First-principles data

Measurements on unstrained Bi1 Cu1 (NiAs type, P63/mmc) find a band gap of 0 eV (a metal, no gap). We ran PBE on Bi1 Cu1 (P6_3/mmc, hexagonal) (+2.4% uniaxial strain parallel to [1-100]) and found that its calculated bandgap is 0.00 eV.
When a 2D sheet of Hf1 Se2 Te2 Ti1 is calculated with PBEsol, the density of states within about 0.2 eV of the Fermi energy is 0.312 states/eV per atom.
We ran PBEsol on Mn1 N1 P1 Sn1 (P3m1, trigonal) (+1% uniaxial strain parallel to [1-100]) and found that its net magnetization is 0.48 μB per atom.
When NiAs-type MnSe (+2% isotropic strain within the (0001) plane) is calculated with PBEsol, the net magnetization is 0.00 μB per atom.
We ran GFN1-xTB (tight binding) on WTiS3Se (P3m1) (remark: doubtful: it relaxed to a cell whose proportions differ from the given one's by over 8%) and found that its V/N is 17.1 Å^3/atom.
We ran PBEsol on Mg1 O3 Zn2 (C2/m, monoclinic) (-0.75% isotropic strain within the (001) plane) and found that its average electron effective mass is 0.23 m0.
When Hf1 S8 Ti3 (P-4m2, tetragonal) is calculated with PBE, the theoretical density is 4.235 g cm⁻³, the mean nearest-neighbor separation is 2.450 Å, the cell length a is 4.268 Å, the lattice constant c is 12.45 Å and the mean Ti-site bond distance (CN = 4) is 2.435 Å.
When GaAl (R-3m) is calculated with PBEsol, the cell length a is 2.937 Å.